Within TASK, oxygen vacancy with incorporated nitrogen near the interface between amorphous Al2O3 and the amorphous InGaZnO4 beneath it (depth in a-InGaZnO4 = 0.7 Å, relative to interface 2) (remark: one site in one model; a metastable level in HSE06; includes a wider rearrangement of the stack; an unsure charge correction; the same calculation in HSE06 missed its lab check) is found to have a trap energy ET − EV for the +3/+2 transition, with respect to the a-InGaZnO4 valence band of 1.10 eV.
Within HISS, oxygen vacancy near the a-SiO2/a-InGaZnO4 interface (a-InGaZnO4 side, 3.3 Å from interface 1, local coordination 1 Ga + 1 In + 2 Zn) (remark: one site in one model; the glass itself may hold the carrier; includes a wider rearrangement of the stack; not converged with the cell's size; a lower structure may be missing; the same calculation in HSE06 missed its lab check) is found to have a trap energy ET − EV for the +2/0 transition, with respect to the a-InGaZnO4 valence band of 3.47 eV.
Within HISS, O_i near the a-HfO2/a-InGaZnO4 interface (1.8 Å into the amorphous HfO2 from interface 1, bonded to 3 Hf at charge +2, bonded to 1 Ga + 2 Hf + 1 In at charge -2) (remark: one site in one model; a metastable level in HSE06; the defect moves or rebonds away from this site; its depth differs with its charge; the same calculation in HSE06 missed its lab check) is found to have a trap energy ET − EV for the -1/-2 transition, with respect to the a-InGaZnO4 valence band of 1.54 eV.